r2SCAN gives LaFeO3 perovskite [Pnma, orthorhombic] a calculated band gap of 1.72 eV. HSE06 predicts that lithiowodginite (LiTa3O8) has a calculated band gap of 5.01 eV. r2SCAN predicts that Sn(SeO4)2 [P-3] has a calculated band gap of 2.83 eV. HSE06 predicts that SnSi2O6 [C2/c, monoclinic] has a calculated band gap of 5.24 eV.